DFT results

tetragonal Al₃AgNi₂ [P4/mmm, no. 123] by DFT (PBEsol) -> density of states within about 0.2 eV of the Fermi energy 0.318 states/eV per atom
Ru3Ir [Pmmn], (100) surface, 6.4 Å film by DFT (PBEsol) (remark: doubtful) -> density of states within about 0.2 eV of the Fermi energy 1.269 states/eV per atom
orthorhombic In₂RuMg (0 1 0) surface [Cmcm, no. 63], 10.5-Å-thick slab by DFT (PBEsol) -> density of states within about 0.2 eV of the Fermi energy 0.415 states/eV per atom
tetragonal NiRu₃Y₄ (1 0 0) surface [I4/mmm, no. 139], 9.5-Å-thick slab by hybrid DFT (HSE06) -> density of states within about 0.2 eV of the Fermi energy 0.573 states/eV per atom
orthorhombic ZnZr₃N (1 1 0) surface [Cmcm, no. 63], 9.5-Å-thick slab by HSEsol -> density of states within about 0.2 eV of the Fermi energy 0.615 states/eV per atom
hexagonal In₃CuPd₂La₃ [P6̄2m, no. 189] by SG4 -> density of states within about 0.2 eV of the Fermi energy 0.666 states/eV per atom
In₂Ti₆N, slab cut parallel to the (111) plane, ~10 Å thick, indexed on the ordered crystal's axes by DFT-LDA -> density of states within about 0.2 eV of the Fermi energy 1.490 states/eV per atom
hexagonal NbTiGe (101̄0) surface [P6̄2m, no. 189], 17.8-Å-thick slab by WC -> density of states within about 0.2 eV of the Fermi energy 0.685 states/eV per atom
tetragonal Al₄Pt₂RhRu (1 1 0) surface [P4mm, no. 99], 4.3-Å-thick slab by DFT (PBEsol) (remark: doubtful) -> density of states within about 0.2 eV of the Fermi energy 0.655 states/eV per atom
trigonal AlNi₄Hf₂Mg (101̄0) surface [P3̄m1, no. 164], 3.6-Å-thick slab by DFT (PBEsol) -> density of states within about 0.2 eV of the Fermi energy 0.756 states/eV per atom
orthorhombic Al₃Ca₂ (1 0 0) surface [Fdd2, no. 43], 10.1-Å-thick slab by TASK -> density of states within about 0.2 eV of the Fermi energy 0.555 states/eV per atom
InNiSb [F-43m], (110) surface, 8.7 Å film by DFT (r2SCAN) -> density of states within about 0.2 eV of the Fermi energy 0.332 states/eV per atom
rhombohedral Au₂SbTe (112̄0) surface [R3̄m, no. 166], 6.1-Å-thick slab by DFT (PBEsol) -> density of states within about 0.2 eV of the Fermi energy 0.426 states/eV per atom
orthorhombic CoZr₂Sc (0 0 1) surface [Pnma, no. 62], 8.5-Å-thick slab by hybrid DFT (HSE06) -> density of states within about 0.2 eV of the Fermi energy 0.905 states/eV per atom
rhombohedral Al₃Cu₂Ni₂ [R3m, no. 160] by MS0 -> density of states within about 0.2 eV of the Fermi energy 0.510 states/eV per atom
Cr4Al, (110) film, about 9 Å thick ({310} on the underlying cubic axes), with V for the outermost Cr by DFT-LDA -> density of states within about 0.2 eV of the Fermi energy 0.837 states/eV per atom
MgScRhPd [F-43m], (110) surface, 8.9 Å film by hybrid DFT (HSE06) (remark: doubtful) -> density of states within about 0.2 eV of the Fermi energy 0.395 states/eV per atom
rhombohedral Ni₂PtSi₄ (112̄0) surface [R3̄m, no. 166], 9.2-Å-thick slab by hybrid DFT (HSE06) (remark: doubtful) -> density of states within about 0.2 eV of the Fermi energy 0.222 states/eV per atom
tetragonal LaMg₄Ca₃ [P4/mmm, no. 123] by r2SCAN+SOC -> density of states within about 0.2 eV of the Fermi energy 0.963 states/eV per atom
SnScSr, slab cut parallel to the (100) plane, slab thickness of about 7 Å, indexed in the ordered cell, Sc atoms nearest the surface replaced with Mn by DFT (r2SCAN) -> density of states within about 0.2 eV of the Fermi energy 0.409 states/eV per atom, spin polarisation of the electronic states near the Fermi level 20.59 %, largest on-site spin moment 4.127 μB
CuAgYLa, slab cut parallel to the (110) plane, ca. 8 Å thick, outermost silver exchanged for cadmium by DFT (PBEsol) (remark: doubtful) -> density of states within about 0.2 eV of the Fermi energy 1.026 states/eV per atom
monoclinic Hf₂Y₂N₃ [C2/m, no. 12] by hybrid DFT (HSE06) -> density of states within about 0.2 eV of the Fermi energy 0.246 states/eV per atom
orthorhombic dititanium carbide (1 0 0) surface [Pnma, no. 62], 5.0-Å-thick slab by r2SCAN+D3(BJ)-ATM -> density of states within about 0.2 eV of the Fermi energy 0.791 states/eV per atom
tetragonal Au₈Ni (0 0 1) surface [I4/mmm, no. 139], 6.0-Å-thick slab by DFT (PBEsol) (remark: doubtful) -> density of states within about 0.2 eV of the Fermi energy 0.455 states/eV per atom